Simulation summary

SevenNet-0 (machine-learned potential) predicts that BaBi5 [Immm] (remark: doubtful: it relaxed to a cell whose proportions differ from the given one's by over 8%) has a lowest optical-branch frequency at the BZ center (negative for an imaginary mode) of 10.17 cm^-1.
PBEsol gives Hf3CoGa3 intermetallic [C2/m, monoclinic] a lowest optical-branch frequency at the BZ center (negative for an imaginary mode) of 54.96 cm^-1.
PBEsol gives Br6 Se1 Tl2 [I4/m, tetragonal] a lowest optical-branch frequency at the BZ center (negative for an imaginary mode) of 20.84 cm^-1.
PET-OMat-S (machine-learned potential) gives VIr8Ni2 [C2/m] a lowest optical-branch frequency at the BZ center (negative for an imaginary mode) of 100.8 cm^-1.
SevenNet-l3i5 (machine-learned potential) predicts that In5P2Sb3 [Immm] has a lowest optical-branch frequency at the BZ center (negative for an imaginary mode) of -44.75 cm^-1.
PBEsol gives Cd1 S3 Te1 Zn3 [Cm, monoclinic] a lowest optical-branch frequency at the BZ center (negative for an imaginary mode) of 25.73 cm^-1.
PET-OMat-S (machine-learned potential) gives La5Zn4Al [P4/mmm] a lowest optical-branch frequency at the BZ center (negative for an imaginary mode) of 39.82 cm^-1.
PBEsol predicts that barium platinum boride (BaPt4B4) [I4/m, tetragonal] has a lowest optical-branch frequency at the BZ center (negative for an imaginary mode) of 78.43 cm^-1.
SevenNet-0 (machine-learned potential) predicts that Ti4InGa [C2/m] (remark: doubtful: it relaxed to a cell whose proportions differ from the given one's by over 8%) has a lowest optical-branch frequency at the BZ center (negative for an imaginary mode) of 34.28 cm^-1.
SevenNet-l3i5 (machine-learned potential) gives Ir2CuO6 [P42/mnm] a lowest optical-branch frequency at the BZ center (negative for an imaginary mode) of 58.31 cm^-1.
PBEsol gives HfZrCSi [P4/mmm] a lowest optical-branch frequency at the BZ center (negative for an imaginary mode) of 69.02 cm^-1.
MACE-MPA-0 (machine-learned potential) gives TiRu4Ge3 [I4/mmm] a lowest optical-branch frequency at the BZ center (negative for an imaginary mode) of 118.0 cm^-1.
PET-OMat-S (machine-learned potential) predicts that Ti2NbMo3 intermetallic [Amm2, orthorhombic] has a lowest optical-branch frequency at the BZ center (negative for an imaginary mode) of 126.7 cm^-1.
PBEsol predicts that Ta3In2Se6 [R32] has a lowest optical-branch frequency at the BZ center (negative for an imaginary mode) of 30.10 cm^-1.
r2SCAN gives Fe4CoPdNi2 intermetallic [I4mm, tetragonal] a lowest optical-branch frequency at the BZ center (negative for an imaginary mode) of 108.9 cm^-1.
PBEsol predicts that Rh4Pt5Zn intermetallic [P4/mmm, tetragonal] has a lowest optical-branch frequency at the BZ center (negative for an imaginary mode) of 41.95 cm^-1.
MACE-MPA-0 (machine-learned potential) gives sodium lithium iridium oxide (Na2Li2IrO4) [C2/m, monoclinic] a lowest optical-branch frequency at the BZ center (negative for an imaginary mode) of 129.2 cm^-1.
PBEsol gives strontium calcium sulfide (Sr3CaS4) [P4/mmm, tetragonal] a lowest optical-branch frequency at the BZ center (negative for an imaginary mode) of 63.09 cm^-1.
PET-OMat-S (machine-learned potential) gives MnAuZn2 intermetallic [I-4m2, tetragonal] a lowest optical-branch frequency at the BZ center (negative for an imaginary mode) of 110.6 cm^-1.
PBEsol predicts that Nb6Mo5Al intermetallic [Immm, orthorhombic] has a lowest optical-branch frequency at the BZ center (negative for an imaginary mode) of 135.2 cm^-1.
PBEsol gives CsAcS2 [R3m] a lowest optical-branch frequency at the BZ center (negative for an imaginary mode) of 46.43 cm^-1.
PBEsol gives palladium silicide (Pd13Si2) [P-1, triclinic] a lowest optical-branch frequency at the BZ center (negative for an imaginary mode) of 61.37 cm^-1.
PBEsol predicts that francium tantalum chloride (Fr2TaCl6) [Fm-3m, cubic] has a lowest optical-branch frequency at the BZ center (negative for an imaginary mode) of 37.96 cm^-1.
PBEsol gives barium magnesium platinum germanide (BaMgPtGe2) [I-4m2, tetragonal] a lowest optical-branch frequency at the BZ center (negative for an imaginary mode) of 62.03 cm^-1.
Stillinger-Weber (force field) gives Cd1 Se2 Te3 Zn4 [R3m, rhombohedral] a lowest optical-branch frequency at the BZ center (negative for an imaginary mode) of 33.09 cm^-1.
PET-MAD-S 1.6 (machine-learned potential) gives Ag2TeS [Cmc21] a lowest optical-branch frequency at the BZ center (negative for an imaginary mode) of 24.80 cm^-1.
PET-MAD-S 1.6 (machine-learned potential) predicts that Ca2IrPdZn intermetallic [Imm2, orthorhombic] has a lowest optical-branch frequency at the BZ center (negative for an imaginary mode) of 104.2 cm^-1.
PBEsol gives titanium palladium nitride (Ti2PdN) [P63/mmc, hexagonal] a lowest optical-branch frequency at the BZ center (negative for an imaginary mode) of 60.56 cm^-1.
MACE-MPA-0+D3(BJ) (machine-learned potential) predicts that CsSrBi intermetallic [P4/nmm, tetragonal] has a lowest optical-branch frequency at the BZ center (negative for an imaginary mode) of 38.96 cm^-1.
MACE-MPA-0 (machine-learned potential) predicts that Zr5AlPb2 [I4/mcm] has a lowest optical-branch frequency at the BZ center (negative for an imaginary mode) of 52.42 cm^-1.
PBEsol predicts that Pd5AuAl6 intermetallic [P2/m, monoclinic] has a lowest optical-branch frequency at the BZ center (negative for an imaginary mode) of 45.30 cm^-1.
PBEsol predicts that Ti2Ta intermetallic [P6/mmm, hexagonal] has a lowest optical-branch frequency at the BZ center (negative for an imaginary mode) of 74.87 cm^-1.